1. Li<sub>2</sub>MgSiS<sub>4</sub> (I-4), +1% biaxial strain in the (001) plane: HSE (remark: doubtful) hole effective mass (harmonic mean over directions) 1.254 mₑ
2. Ta<sub>3</sub>Ru<sub>3</sub>Cu<sub>4</sub> (P3m1): MACE-MPA-0 (machine-learned potential) stiffness matrix element C44 40.83 GPa, Hill-averaged Poisson ratio 0.362, polycrystalline longitudinal sound velocity 4.351 km s⁻¹, polycrystalline shear wave velocity 2.024 km s⁻¹, θ<sub>D</sub> from elastic constants 277.8 K
3. ScIn<sub>3</sub>C<sub>3</sub> (P6<sub>3</sub>/mmc), on the lattice of ScGa3C3: GGA-PBEsol softest optical mode frequency at q = 0 (negative if unstable) -40.45 cm-1
4. Ta<sub>8</sub>V (I4/mmm): MACE-MPA-0 (machine-learned potential) stiffness matrix element C44 41.62 GPa, Hill-averaged Poisson ratio 0.401, polycrystalline longitudinal sound velocity 4.016 km s⁻¹, polycrystalline shear wave velocity 1.631 km s⁻¹, θ<sub>D</sub> from elastic constants 210.9 K
5. Ba4AlInSn2Bi2 (Pm): PET-OMAD-S (machine-learned potential) polycrystalline shear modulus in the Voigt-Reuss-Hill approximation 13.92 GPa, VRH Young's modulus 35.28 GPa, Hill-averaged Poisson ratio 0.268, polycrystalline longitudinal sound velocity 2.685 km s⁻¹, polycrystalline shear wave velocity 1.512 km s⁻¹, θ<sub>D</sub> from elastic constants 150.7 K
6. Fe3Co2 (P-3m1), -4.5% biaxial strain in the (0001) plane: PET-OMat-S (machine-learned potential) volume per atom 12.2 Å3/atom
7. wurtzite BP (P63mc), +4.5% shear strain between [1-100] and [11-20]: GGA-PBEsol hole effective mass (harmonic mean over directions) 0.358 mₑ, E<sub>strain</sub> 12.77 meV/atom, shear stress σ<sub>s</sub> 7.869 GPa
8. HfPd<sub>2</sub>Se<sub>6</sub> (C2/m), +2% biaxial strain in the (010) plane: r²SCAN+rVV10 E<sub>strain</sub> 3.881 meV/atom, ⟨σ<sub>∥</sub>⟩ (tension positive) 1.298 GPa
9. Cs4Ag2PBi (Amm2): HSE formation energy -0.36 eV atom⁻¹
10. C<sub>6</sub>H<sub>2</sub>F<sub>2</sub>N<sub>2</sub>O (P2<sub>1</sub>2<sub>1</sub>2<sub>1</sub>): LDA computed band gap E<sub>g</sub> 2.21 eV
11. 2H-YCuO<sub>2</sub>: GGA-PBEsol volume per atom 15.0 Å3/atom
12. In<sub>4</sub>SiO<sub>8</sub> (C2/m): SevenNet-0 (machine-learned potential) formation energy -1.70 eV atom⁻¹
13. delafossite ScCuO2 (R-3m), +4.5% biaxial strain in the (0001) plane: r²SCAN-L electron effective mass m* 0.77 mₑ
14. ordered Sr<sub>0.5</sub>Ca<sub>0.5</sub>S<sub>2</sub> (C2/m): B1WC computed min. direct gap 1.452 eV
15. ZrMnNi<sub>2</sub> (Pmmm): GGA-PBEsol (remark: not the ground state) crystallographic density D<sub>x</sub> 8.296 g/cm3, mean nearest-neighbour (NN) spacing 2.633 Å, a 3.645 Å, unit cell dimension b 3.802 Å, lattice parameter c 3.807 Å, ⟨d⟩ from the Ni site to its 12 NNs 2.653 Å
16. Cu3SeF8 (C222), on the lattice of Cu3TeF8: GGA-PBEsol magnetic moment 0.08 μ_B/atom
17. L12 Fe<sub>3</sub>Ga (Pm-3m), -1.5% uniaxial strain along [111]: HSE magnetic moment 1.95 μ_B/atom
18. Fe6GaTl (P4/mmm), +1.5% biaxial strain in the (001) plane, other dimensions held: CHGNet 0.3.0 (machine-learned potential) (remark: doubtful: it relaxed to a cell whose proportions differ from the given one's by over 8%) E<sub>strain</sub> 4.795 meV/atom, ⟨σ<sub>∥</sub>⟩ (tension positive) 3.542 GPa
19. ScTi<sub>2</sub>As (Cmcm), on the lattice of ScZr2As: OFR2 average DOS within approximately ±0.2 eV of the Fermi level 1.280 states/eV per atom
20. RbLi2BrCl2 (Immm): HSE maximum first-shell bond length around rubidium 3.483 Å
21. rocksalt TlCl, +2% biaxial strain in the (110) plane, other dimensions held: HSE computed min. direct gap 3.459 eV, E<sub>strain</sub> 2.892 meV/atom, ⟨σ<sub>∥</sub>⟩ (tension positive) 0.731 GPa; vs experiment: unstrained TlCl (CsCl structure, Pm-3m): smallest direct gap 3.41 eV (4.2 K, X6+ to X6-)
22. W<sub>3</sub>Mo<sub>2</sub>Ru<sub>3</sub> (Pm), at 5 GPa: r²SCAN volume per atom 14.9 Å3/atom
23. Cu<sub>6</sub>Sn (R-3m), +1.5% biaxial strain in the (10-10) plane: GGA-PBEsol average DOS within approximately ±0.2 eV of the Fermi level 0.297 states/eV per atom, E<sub>strain</sub> 1.499 meV/atom, ⟨σ<sub>∥</sub>⟩ (tension positive) 0.948 GPa
24. Mg<sub>2</sub>Cd<sub>2</sub>S<sub>3</sub>Se (R3m): GGA-PBEsol softest optical mode frequency at q = 0 (negative if unstable) 36.64 cm-1, strong-absorption onset (α = 10 μm⁻¹) 3.166 eV, R at 589 nm 19.51 %, optical constant n at 589 nm 2.555, extinction coefficient at 589 nm 0.242, optical constant n at 193 nm 2.298
25. Ga<sub>2</sub>Al<sub>4</sub>P<sub>5</sub>As (Cm): HSE06@PBE computed min. direct gap 2.351 eV
26. TiW4Si3C8 (P3m1): PET-MAD-S 1.6 (machine-learned potential) stiffness matrix element C44 75.34 GPa, Hill-averaged Poisson ratio 0.312, polycrystalline longitudinal sound velocity 6.347 km s⁻¹, polycrystalline shear wave velocity 3.316 km s⁻¹, θ<sub>D</sub> from elastic constants 485.1 K
27. Sn<sub>2</sub>BiGaSe<sub>2</sub>S<sub>3</sub> (Cm), on the lattice of Sn2BiSbSe2S3: HSE computed min. direct gap 1.373 eV, median energy of optical transitions 3.357 eV
28. Zr<sub>3</sub>ScPt<sub>4</sub>Pd<sub>8</sub> (I4/mmm): r²SCAN+SOC (remark: doubtful: it includes the strain energy of another functional's geometry) formation energy -0.97 eV atom⁻¹
29. PtTiGeSi (P4mm): r²SCAN+SOC average DOS within approximately ±0.2 eV of the Fermi level 0.679 states/eV per atom
30. CuZn<sub>2</sub>P<sub>2</sub>O<sub>8</sub> (P-1), -2.4% biaxial strain in the (100) plane: HSE a 4.940 Å, unit cell dimension b 5.110 Å, lattice parameter c 6.370 Å, crystallographic density D<sub>x</sub> 4.506 g/cm3, mean nearest-neighbour (NN) spacing 1.628 Å, shortest O–neighbor distance in the first coordination shell 1.511 Å
31. S<sub>2</sub>I (C2/m): GW (G0W0 from r²SCAN) computed band gap E<sub>g</sub> 1.55 eV
32. Ta2IrAl3 (P63/mmc), at 4 GPa: TPSS average DOS within approximately ±0.4 eV of the Fermi level 0.511 states/eV per atom